First-principles data

According to DFT-r2SCAN, an O atom (neighbours Zn at 1.97 Å (which has 4 O), Zn at 1.97 Å (4 O), Zn at 1.98 Å (4 O), Zn at 2.25 Å (4 O); 2.31 Å from the defect) at an O vacancy (charge 0; the missing O was bonded to 4 Zn; nearest metals Zn at 1.7 Å, Zn at 1.8 Å, Zn at 2.0 Å, Zn at 3.1 Å and Zn at 3.3 Å) in amorphous GaZnO_x (Ga/Zn = 1/2) (remark: such values missed their lab check; a learned potential made the glass) has a C_Q(¹⁷O) of 2.68 MHz and an EFG asymmetry parameter η of 0.34.

According to LAK on r2SCAN geometries, an O atom (bonded to 2 Ga and 1 Zn; 3.00 Å from the defect) at an O vacancy (charge 0; the missing O was bonded to 1 Ga and 3 Zn; nearest metals Zn at 1.6 Å, Ga at 1.6 Å, Zn at 2.4 Å, Zn at 2.4 Å and Ga at 3.2 Å) in amorphous Ga-Zn oxide (Ga:Zn = 1:5) (remark: such values missed their lab check; a learned potential made the glass) has a C_Q(¹⁷O) of 5.26 MHz.

According to LAK on r2SCAN geometries, an O atom (of a hydroxyl; neighbours In at 2.20 Å (which has 5 O), In at 2.32 Å (6 O), In at 2.41 Å (6 O); H at 1.027 Å; 1.03 Å from the defect) at an O vacancy holding two H (charge +2; as one H on metal and a hydroxyl; the missing O was bonded to 2 In and 2 Zn; nearest metals Zn at 2.2 Å, In at 2.2 Å, Zn at 2.3 Å, In at 2.6 Å and In at 2.9 Å) in amorphous In-Zn oxide (In:Zn = 2:1) (remark: such values missed their lab check; a learned potential made the glass; includes a lasting rearrangement of the glass; the sign means little, as η is near 1) has a C_Q(¹⁷O) of 3.17 MHz and an EFG asymmetry parameter η of 0.93.

According to HSE06 on r2SCAN geometries, an O atom (bonded to 3 Ga; 3.90 Å from the defect) at an O vacancy (charge +2; the missing O was bonded to 2 Ga and 1 Zn; nearest metals Zn at 2.6 Å, Zn at 3.0 Å, Ga at 3.1 Å, Ga at 3.2 Å and Ga at 3.6 Å) in amorphous GaZnO_x (Ga/Zn = 2/1) (remark: such values missed their lab check; a learned potential made the glass) has a C_Q(¹⁷O) of 5.67 MHz.

At the HSE06 on r2SCAN geometries level, an O atom (bonded to 1 In and 2 Ga; 2.95 Å from the defect) at an O vacancy (charge 0; the missing O was bonded to 1 In and 2 Ga; nearest metals In at 1.4 Å, Ga at 1.5 Å, Ga at 2.5 Å, In at 3.4 Å and Ga at 3.6 Å) in amorphous In-Ga oxide (In:Ga = 1:5) (remark: such values missed their lab check; a learned potential made the glass) shows a C_Q(¹⁷O) of 5.57 MHz.

At the HSE06 on r2SCAN geometries level, an O atom (neighbours Ga at 1.91 Å (which has 4 O), Zn at 1.92 Å (4 O), Zn at 1.98 Å (4 O), Zn at 2.17 Å (4 O); 3.84 Å from the defect) at an O vacancy (charge 0; the missing O was bonded to 2 Ga and 1 Zn; nearest metals Ga at 1.5 Å, Ga at 1.7 Å, Ga at 3.5 Å, Ga at 3.6 Å and Zn at 3.6 Å) in amorphous Ga-Zn oxide (Ga:Zn = 1:1) (remark: such values missed their lab check; a learned potential made the glass; includes a lasting rearrangement of the glass; the sign means little, as η is near 1) shows a C_Q(¹⁷O) of 2.53 MHz and an EFG asymmetry parameter η of 0.99.

According to HSE06 on r2SCAN geometries, an O atom (bonded to 3 In and 1 Ga; 3.74 Å from the defect) at interstitial H (charge -1; as a hydroxyl; nearest metals In at 2.6 Å, In at 2.6 Å, In at 3.0 Å, In at 3.0 Å and Ga at 3.2 Å) in amorphous InGaO_x (In/Ga = 3/1) (remark: such values missed their lab check; a learned potential made the glass; it may ionize in a larger cell; metals trap two of the electrons, and in HSE06 such forms are almost never as stable as charge +1; includes a lasting rearrangement of the glass) has a C_Q(¹⁷O) of -2.88 MHz.

At the HSE06 on r2SCAN geometries level, an O atom (bonded to 1 In and 2 Ga at 1.86 to 2.15 Å) in amorphous In-Ga-Zn oxide (In:Ga:Zn = 3:1:1) (defect-free, quenched sample 8) (remark: such values missed their lab check; a learned potential made the glass) shows a C_Q(¹⁷O) of 5.30 MHz.

According to HSE06 on r2SCAN geometries, an O atom (bonded to 1 In and 3 Zn at 1.92 to 2.22 Å) in amorphous In-Zn oxide (In:Zn = 1:1) (defect-free, quenched sample 7) (remark: such values missed their lab check; a learned potential made the glass) has a C_Q(¹⁷O) of -3.64 MHz.

At the DFT-r2SCAN level, an O atom (bonded to 2 In and 1 Zn; to 3 In and 1 Zn without the defect; 2.73 Å from the defect) at an O vacancy with one H 4.4 Å away (charge -1; as H on metal; the missing O was bonded to 3 In; the metals nearest to the vacant site are In at 1.5 Å, In at 2.2 Å, Ga at 2.5 Å, In at 2.7 Å and In at 3.5 Å) in amorphous In-Ga-Zn-O (In:Ga:Zn = 3:1:2) (remark: such values missed their lab check; a learned potential made the glass; it may ionize in a larger cell; metals trap two of the electrons, and in HSE06 such forms are almost never as stable as charge +1; includes a lasting rearrangement of the glass) shows a C_Q(¹⁷O) of 1.49 MHz and an EFG asymmetry parameter η of 0.47.

According to LAK on r2SCAN geometries, an O atom (bonded to 1 In, 2 Ga and 1 Zn; 3.94 Å from the defect) at interstitial H (charge -1; as a hydroxyl; nearest metals Ga at 2.3 Å, Ga at 2.5 Å, Ga at 2.5 Å, Ga at 2.6 Å and Ga at 2.7 Å) in amorphous In-Ga-Zn-O (In:Ga:Zn = 1:4:1) (remark: such values missed their lab check; a learned potential made the glass; it may ionize in a larger cell; metals trap two of the electrons, and in HSE06 such forms are almost never as stable as charge +1) has a C_Q(¹⁷O) of -4.68 MHz.

According to DFT-r2SCAN, an O atom (bonded to 1 In and 3 Zn; 3.88 Å from the defect) at interstitial H (charge -1; as a hydroxyl; nearest metals In at 2.3 Å, Zn at 2.5 Å, In at 2.5 Å, In at 2.7 Å and Zn at 3.0 Å) in amorphous In-Ga-Zn-O (In:Ga:Zn = 5:1:3) (remark: such values missed their lab check; a learned potential made the glass; metals trap two of the electrons, and in HSE06 such forms are almost never as stable as charge +1; includes a lasting rearrangement of the glass) has a C_Q(¹⁷O) of 3.54 MHz and an EFG asymmetry parameter η of 0.62.